| Formula | Space group | Case | Theory | Remark | Result |
|---|---|---|---|---|---|
| α-quartz silica | - | fluorine–hydrogen defect pair (F_O–H_i), charge 0, C1 symmetry, local vibrational mode: the 3rd highest of 4, mainly a stretch of Si-F, in a phonon gap | HSE06 at r²SCAN's lattice | its lab check passed, but had no case like this | harmonic wavenumber 940 cm-1 |
| (110)-oriented silicon with hydrogen surface termination outside the reaction site | - | band of the antisymmetric C-H stretch of CH3 bonded to Si (2 modes per cell) at the reacting site before the step SiH2CH3* → SiH* + CH4(g) (at two bonded surface atoms (Si-SiH2CH3 and Si-H)), lateral cell size 1.3 nm² | r²SCAN+rVV10 | - | harmonic wavenumber (intensity-weighted mean) 3114 cm-1; anharmonic wavenumber (Morse estimate) 2986 cm-1; harmonic wavenumber with D in place of H 2304 cm-1 |
| hydroxylated monoclinic HfO2(-111) with terminal and bridging OH densities of 2.3 and 2.3 nm⁻² respectively | - | band of the antisymmetric deformation of CH3 bonded to O (6 modes per cell) at the reacting site after the step O-H* + Hf(OMe)4 → O-Hf(OMe)3* + MeOH, lateral cell size 1.3 nm² | r²SCAN+rVV10 | such values missed their lab check in r2SCAN+rVV10; the product may have lower forms | harmonic wavenumber (intensity-weighted mean) 1490 cm-1; harmonic wavenumber with D in place of H 1074 cm-1 |
| monoclinic HZO (HfZrO4) | Pc | gallium–hydrogen defect pair (Ga_Hf–H_i), polar orthorhombic phase, Hf and Zr in alternate (001) planes, charge -2, C1 symmetry, local vibrational mode: the 2nd highest of 3 | r2SCAN meta-GGA | the structure may be metastable in r2SCAN | harmonic wavenumber 1378 cm-1; harmonic wavenumber (D in place of the defect's H) 991 cm-1 |
| beta-Si3N4 | P63/m | Mg on Si's site next to P on Si's site, charge 0, C1 symmetry, local vibrational mode: the only one, mainly a stretch of N-P | HSE06 at r²SCAN's lattice | - | harmonic wavenumber 1222 cm-1 |
| 4H-silicon carbide | - | titanium–hydrogen defect pair (Ti_Si–H_i), 4H polytype, charge +1, Cs symmetry, local vibrational mode: the 2nd highest of 2, in a phonon gap | r2SCAN meta-GGA | its lab check passed, but had no case like this | harmonic wavenumber 718 cm-1; harmonic wavenumber (¹³C in place of ¹²C at a C 1.08 Å from the defect's H) 708 cm-1 |
| bixbyite indium(III) oxide | Ia-3 | hydrogen interstitial (H_i), charge +1, C1 symmetry, local vibrational mode: the highest of 4, mainly a stretch of O-H | RPBE at r²SCAN's lattice | rough, as the stretch pulls hard on its neighbours | harmonic wavenumber 3165 cm-1 |
| α-germanium | - | gallium–phosphorus defect pair (Ga_Ge–P_Ge), at the measured lattice, charge 0, C3v symmetry, local vibrational mode: the 2nd highest of 2 | RPBE | - | harmonic wavenumber (64-site cell, one k-point) 342 cm-1 |
| hydroxylated α-Al2O3(0001) surface with 15.3 bridging OH groups per nm² | - | band of the bend of OH bonded to two Al (the highest in wavenumber of 3 such; 8 modes per cell) at the reacting site before the step O-H* + MoOCl4 → O-MoOCl3* + HCl, lateral cell size 1.4 nm² | DFT (PBEsol) | such values missed their lab check in r2SCAN+rVV10; less sure, as it couples to atoms that were held | harmonic wavenumber (intensity-weighted mean) 897 cm-1 |
| gaseous SiBr2⁻ | - | doublet, anion of: dibromosilylene | ωB97X-D3(BJ) | - | harmonic wavenumber (mode 1 of 3 in ascending order) 100 cm-1; harmonic wavenumber (mode 2 of 3 in ascending order) 308 cm-1; harmonic wavenumber (mode 3 of 3 in ascending order) 338 cm-1 |
| wurtzite aluminum nitride | - | carbon–hydrogen defect pair (C_N–H_i), charge 0, Cs symmetry, local vibrational mode: the only one, mainly a stretch of C-H | HSE06 at r²SCAN's lattice | - | harmonic wavenumber 3062 cm-1 |
| gaseous Ru(O)H2⁺ | - | quartet, rearranged, cation of: dihydridooxoruthenium | ωB97X-D3(BJ) | - | harmonic wavenumber (mode 1 of 6 in ascending order) 168 cm-1; harmonic wavenumber (mode 2 of 6 in ascending order) 590 cm-1; harmonic wavenumber (mode 3 of 6 in ascending order) 655 cm-1; harmonic wavenumber (mode 4 of 6 in ascending order) 804 cm-1; harmonic wavenumber (mode 5 of 6 in ascending order) 2203 cm-1; harmonic wavenumber (mode 6 of 6 in ascending order) 3764 cm-1 |
| clean Si0.25Ge0.75(001)-2×1 | - | band of the antisymmetric Ge-H stretch of GeH3 bonded to Si (one mode per cell) at the reacting site after the step GeH4(g) → GeH3* + H* (at the two atoms of one dimer (bare Si and bare Si)), lateral cell size 2.5 nm² | DFT (PBEsol) | the product may have lower forms | harmonic wavenumber 2087 cm-1 |
| wurtzite gallium nitride | - | boron–magnesium defect pair (B_Ga–Mg_Ga), charge -1, C1 symmetry, local vibrational mode: the 8th highest of 8, in a phonon gap | r2SCAN meta-GGA | its lab check passed, but had no case like this | harmonic wavenumber 455 cm-1; harmonic wavenumber (¹⁰B in place of ¹¹B at the defect's B) 459 cm-1 |
| tetragonal hafnium silicate (HfSiO4) | I41/amd | silicon–vacancy defect pair (Si_Hf–V_O), charge +2, Cs symmetry, local vibrational mode: the 3rd highest of 5, mostly of atoms other than the defect's Si, in a phonon gap | PBEsol at r²SCAN's lattice | its lab check passed, but had no case like this | harmonic wavenumber (96-site cell) 773 cm-1 |
| gaseous S(O)H2⁻ | - | doublet, in loosely held pieces, anion of: dihydridooxosulfur | ωB97X-D3(BJ) | - | harmonic wavenumber (mode 1 of 6 in ascending order) 220 cm-1; harmonic wavenumber (mode 2 of 6 in ascending order) 255 cm-1; harmonic wavenumber (mode 3 of 6 in ascending order) 469 cm-1; harmonic wavenumber (mode 4 of 6 in ascending order) 849 cm-1; harmonic wavenumber (mode 5 of 6 in ascending order) 2718 cm-1; harmonic wavenumber (mode 6 of 6 in ascending order) 2977 cm-1 |